Simulation summary

According to HSE06, ordered Sn0.5Ge0.25Si0.25(010) in Pm (H-terminated 14.8 Å slab) has an ionization potential (IP) of 4.69 eV.
At the HSE06 level, the (101) surface of Pd5AgZn4 in P4/mmm (11.4 Å film) (remark: doubtful: it includes the strain energy of another functional's geometry) shows a specific surface energy of 1.47 J/m2.
According to HSE06, Zr4PtGa3 in P4/mmm has a DOS near EF (about ±0.4 eV) of 0.531 states/eV per atom.
According to HSE06, the (100) surface of WMo10 in C2/m (4.8 Å film) has a DOS near EF (about ±0.2 eV) of 0.669 states/eV per atom.
According to PBEsol, YScPd(001) in Pnma (8.3 Å slab) has a work function Φ of 2.91 eV.
According to PBEsol, ordered FeGe0.5Si0.5 in P4/mmm has a heat of formation of -0.35 eV atom⁻¹.
At the HLE17 level, substitutional chromium on the aluminum site in FeSi-type PtAl (1-in-16 replacement) shows a DOS near EF (about ±0.4 eV) of 0.299 states/eV per atom, a spin polarization around the Fermi energy of 11.42 %, a M_tot per cell of 3.58 μ_B and a maximum local spin moment of 3.927 μ_B.
At the WC level, Co3ZnC in Pm-3m shows a DOS near EF (about ±0.4 eV) of 0.953 states/eV per atom, a spin polarization around the Fermi energy of -27.44 % and a maximum local spin moment of 0.372 μ_B.
At the r2SCAN+rVV10 level, substitutional nitrogen on the oxygen site (site 1 of 4) in Nb2TiVO8 in Imm2 (1-in-24 replacement) (remark: doubtful: it includes the strain energy of another functional's geometry) shows a substitution energy E_sub of 3.11 eV.
At the r2SCAN+rVV10 level, substitutional titanium on the tungsten site in bismuth tungstate in Aea2 (1-in-4 replacement) shows a substitution energy E_sub of 1.07 eV.
At the BEEF-vdW level, a neutral interstitial carbon atom in Ni3Zn4 in P63/m (28-atom supercell, Ni-rich conditions) (remark: doubtful: it includes the strain energy of another functional's geometry) shows an E_f of 2.70 eV.
According to r2SCAN, Mg2Sn2GeO8(100) in C2/m (15.0 Å slab) has an ionization potential (IP) of 6.42 eV.
According to r2SCAN, the (001) surface of CaZnO2 in Pnma (16.0 Å film) has a specific surface energy of 1.34 J/m2.
At the r2SCAN level, MgCuP(001) in P4/nmm (12.2 Å slab) shows a specific surface energy of 0.83 J/m2.
At the HSE03 level, substitutional zinc on the indium site in Sc3AuIn2 in P4/mmm (1-in-8 replacement) shows a DOS near EF (about ±0.4 eV) of 0.590 states/eV per atom.
According to PBEsol, substitutional tin on the silicon site (6-fold site) in SrAu3Si2 in P-1 (1-in-8 replacement) has a DOS near EF (about ±0.4 eV) of 0.367 states/eV per atom.
According to r2SCAN, a thin film exposing the (100) face of Li5CuO4 (roughly 10 angstroms thick, using the ordered phase's crystallographic axes, outermost lithium atoms replaced by potassium) has an E_vac − E_CBM of 0.67 eV.
According to HSE06, substitutional magnesium on the indium site in Hf2Nb2In in I4/mmm (1-in-5 replacement) has a DOS near EF (about ±0.4 eV) of 0.723 states/eV per atom.
At the PBEsol level, substitutional aluminum on the platinum site in CaCl2-type platinum dioxide (1-in-8 replacement) (remark: doubtful) shows a M_tot per cell of 0.108 μ_B and a maximum local spin moment of 0.008 μ_B.
According to mTASK, substitutional aluminum on the gallium site (site 1 of 4) in ordered GaP0.75As0.25 in Pm (1-in-16 replacement) has a calculated largest energy gap near the Fermi level of 1.379 eV and a calculated gap between the highest occupied and lowest unoccupied levels of 1.379 eV. As measured, GaP0.75As0.25 (alloy, F-43m) has a band gap of 2.12 eV (300 K, indirect, single-crystal epitaxial film, optical measurement).
At the HSE12 level, a neutral missing magnesium atom in Ca5MgGa2 in Fmmm (32-atom simulation cell) shows a DOS near EF (about ±0.4 eV) of 0.617 states/eV per atom.
According to optPBE-vdW, substitutional gold on the tantalum site (site 1 of 2) in 6R-tantalum diselenide in R3m (1-in-8 replacement) (remark: doubtful: it includes the strain energy of another functional's geometry) has a substitution energy E_sub of 3.07 eV.
According to PBEsol, Fe3Pt2Pd in P4/mmm has a K0 of 220 GPa.
At the HSE06 level, a free-standing 2D crystal of Cr3CoTe8 in C2/m (2-layer slab) shows a DOS near EF (about ±0.2 eV) of 0.323 states/eV per atom, a spin polarization around the Fermi energy of 21.60 % and a maximum local spin moment of 3.233 μ_B.